Calculated properties

The (010) surface of SnHfO4 in No. 11 (7.0 Å film) was studied in r²SCAN (remark: doubtful: it includes the strain energy of another functional's geometry), where its surface energy σ equals 1.2 J/m².
Measurements on bulk In2S3 (β, tetragonal, spinel type, I41/amd) find a smallest direct gap of 2.03 eV. Within PBE, a two-dimensional (2D) nanosheet of In2S3 in No. 166 (2 layers) is found to have a theoretical smallest valence-to-conduction band gap at the same k-point of 1.208 eV.
When Hf (P63/mmc) is measured, the work function is 3.9 eV (commercially pure, 0.2-3% Zr). Within r²SCAN, the (10-10) surface of hcp Hf (11.1 Å film) is found to have a work function φ of 3.9 eV.
Within PBEsol, the Sb_{Ge} defect (site 2 of 4) in Ge2SiN4 in No. 6 (1 in 8) (remark: doubtful) is found to have a length of lattice vector a of 7.995 Å and a change in average atomic volume of 0.826 %.
The (10-10) surface of Fe2Si in No. 164 (13.6 Å film) was studied in SevenNet-0 (machine-learned potential), where its surface energy σ equals 1.7 J/m².
Within LDA, PbSi5Ge3C3 in No. 8 (remark: doubtful: it includes the strain energy of another functional's geometry) is found to have an enthalpy of mixing ΔH_mix from the Cm end members PbSi5Ge6 and PbSi5C6 of 287.4 meV atom⁻¹.
The (110) surface of 3C-SiC (10.8 Å film, hydrogen-capped) was studied in AM05, where its IP equals 5.0 eV.
Nb2Ta2AsP3 in No. 5 was studied in PBE, where its DOS within ~0.4 eV of E_F equals 0.217 states/eV per atom.